First-principles data

Q: What does r2SCAN give for Ca<sub>13</sub>Nb<sub>3</sub>Si<sub>8</sub>O<sub>36</sub> (space group P1) (remark: the magnetic order is undecided)?
A: The maximum local magnetic moment is 0.41 Bohr magnetons, the magnetization is 0.01 T and the E(lowest non-FM order) − E(FM) is 0.0 meV per magnetic atom.

Task: estimate the r2SCAN result for Ca<sub>3</sub>Al<sub>8</sub>ZrO<sub>16</sub> (space group Cm) (remark: the magnetic order is undecided).
Answer: maximum local magnetic moment 0.80 Bohr magnetons and magnetization 0.08 T

Q: What does r2SCAN give for GaRuO<sub>4</sub> (space group P2/c)?
A: The maximum local magnetic moment is 1.41 Bohr magnetons, the magnetization is 0.00 T and the E(lowest non-FM order) − E(FM) is -58 meV per magnetic atom.

Q: What does r2SCAN give for GdMoO<sub>4</sub>Cl (space group C2/m) (remark: the magnetic order is undecided)?
A: The maximum local magnetic moment is 6.88 Bohr magnetons, the magnetization is 0.00 T and the E(lowest non-FM order) − E(FM) is 0.0 meV per magnetic atom.

Task: estimate the r2SCAN+U result for Mn<sub>6</sub>AuAs<sub>7</sub>O<sub>24</sub> (space group P2<sub>1</sub>/m).
Answer: maximum local magnetic moment 4.24 Bohr magnetons, magnetization 0.00 T and E(lowest non-FM order) − E(FM) -6 meV per magnetic atom

Task: estimate the r2SCAN result for 1144-type Fe₄SrCsAs₄.
Answer: maximum local magnetic moment 2.91 Bohr magnetons, magnetization 0.00 T, absolute spin polarisation at the Fermi level 0.00 % and E(lowest non-FM order) − E(FM) -242 meV per magnetic atom

Task: estimate the PBEsol result for orthorhombic CaVO3 (space group Pnma) (remark: the magnetic order is undecided).
Answer: maximum local magnetic moment 0.05 Bohr magnetons, magnetization 0.02 T, absolute spin polarisation at the Fermi level 4 % and E(lowest non-FM order) − E(FM) -2 meV per magnetic atom

Q: What does r2SCAN give for Mn5As4 (space group Cmc21)?
A: The maximum local magnetic moment is 4.00 Bohr magnetons, the magnetization is 0.28 T, the absolute spin polarisation at the Fermi level is 6 % and the E(lowest non-FM order) − E(FM) is -107 meV per magnetic atom.

Q: What does r2SCAN give for Zn<sub>18</sub>IrW<sub>17</sub>N<sub>36</sub> (space group P1) (remark: the magnetic order is undecided)?
A: The maximum local magnetic moment is 0.14 Bohr magnetons and the magnetization is 0.02 T.

Q: What does r2SCAN give for Ba<sub>3</sub>GaO (space group Pm-3m)?
A: The maximum local magnetic moment is 0.32 Bohr magnetons, the magnetization is 0.05 T, the absolute spin polarisation at the Fermi level is 39 % and the E(lowest non-FM order) − E(FM) is 15 meV per magnetic atom.

Task: estimate the r2SCAN result for Fe<sub>13</sub>Zn<sub>3</sub> (space group Pm-3m).
Answer: maximum local magnetic moment 2.82 Bohr magnetons, magnetization 2.04 T, absolute spin polarisation at the Fermi level 24 % and E(lowest non-FM order) − E(FM) 103 meV per magnetic atom

Task: estimate the HSEsol result for Cu<sub>4</sub>Hg<sub>8</sub>Ga<sub>3</sub>RhS<sub>16</sub> (space group C2).
Answer: maximum local magnetic moment 0.94 Bohr magnetons and magnetization 0.03 T

Task: estimate the r2SCAN result for TcFe<sub>4</sub>Al (space group P-1).
Answer: maximum local magnetic moment 2.74 Bohr magnetons, magnetization 1.54 T, absolute spin polarisation at the Fermi level 13 % and E(lowest non-FM order) − E(FM) 10 meV per magnetic atom

Task: estimate the HSE06 result for K<sub>3</sub>LiPtO<sub>4</sub> (space group C2/c) (remark: the magnetic order is undecided).
Answer: maximum local magnetic moment 0.73 Bohr magnetons, magnetization 0.00 T and E(lowest non-FM order) − E(FM) -1 meV per magnetic atom

Task: estimate the r2SCAN result for trigonal TlMnTeO₆ (space group #149).
Answer: maximum local magnetic moment 2.38 Bohr magnetons, magnetization 0.23 T, absolute spin polarisation at the Fermi level 11 % and E(lowest non-FM order) − E(FM) 5 meV per magnetic atom

Task: estimate the r2SCAN result for Gd<sub>6</sub>WO<sub>12</sub> (space group R-3).
Answer: maximum local magnetic moment 6.83 Bohr magnetons, magnetization 0.00 T and E(lowest non-FM order) − E(FM) -5 meV per magnetic atom